{"formula": "NaPd2PtSi2", "sg": "Imm2, No. 44", "xc": "r2SCAN meta-GGA", "CIELAB lightness L*": 75, "CIE 1976 a* coordinate": 1, "b* value": 5, "C*_ab": 5}
{"formula": "CaNi4Si4", "sg": "I4/m, No. 87", "xc": "r2SCAN meta-GGA", "CIELAB lightness L*": 78, "CIE 1976 a* coordinate": -4, "b* value": 3, "C*_ab": 5}
{"formula": "Sc3TiP4", "sg": "Cmmm, No. 65", "xc": "r2SCAN meta-GGA", "CIELAB lightness L*": 71, "CIE 1976 a* coordinate": -3, "b* value": 1, "C*_ab": 3}
{"formula": "L10 FePd", "sg": "P4/mmm, No. 123", "xc": "r2SCAN meta-GGA", "CIELAB lightness L*": 82, "CIE 1976 a* coordinate": 1, "b* value": 4, "C*_ab": 4}
{"formula": "Sc5PtIn4", "sg": "P4/mmm, No. 123", "xc": "r2SCAN meta-GGA", "CIELAB lightness L*": 74, "CIE 1976 a* coordinate": -1, "b* value": -2, "C*_ab": 2}
{"formula": "La2IrGa2", "sg": "C2/m", "xc": "r2SCAN meta-GGA", "CIELAB lightness L*": 77, "CIE 1976 a* coordinate": 0.00, "b* value": -1, "C*_ab": 1}
{"formula": "LaTaNbGe2", "sg": "I-4m2, No. 119", "xc": "r2SCAN meta-GGA", "CIELAB lightness L*": 77, "CIE 1976 a* coordinate": 0.00, "b* value": 4, "C*_ab": 4}
{"formula": "PdPt6Al", "sg": "P4/mmm, No. 123", "xc": "r2SCAN meta-GGA", "CIELAB lightness L*": 86, "CIE 1976 a* coordinate": -2, "b* value": 4, "C*_ab": 5}
{"formula": "Mn2RhPt", "sg": "I4/mmm, No. 139", "xc": "r2SCAN meta-GGA", "CIELAB lightness L*": 84, "CIE 1976 a* coordinate": -5, "b* value": 0.00, "C*_ab": 5}
{"formula": "Rb2SbBr6", "sg": "Fm-3m, No. 225", "xc": "r²SCAN+rVV10", "CIELAB lightness L*": 40, "CIE 1976 a* coordinate": 7, "b* value": -7, "C*_ab": 10}
{"formula": "LaRh4B4", "sg": "P42/n", "xc": "r2SCAN meta-GGA", "CIELAB lightness L*": 75, "CIE 1976 a* coordinate": 2, "b* value": 2, "C*_ab": 2}
{"formula": "Zr", "sg": "P63/mmc, No. 194", "xc": "r2SCAN meta-GGA", "CIELAB lightness L*": 79, "CIE 1976 a* coordinate": 1, "b* value": 0.00, "C*_ab": 1}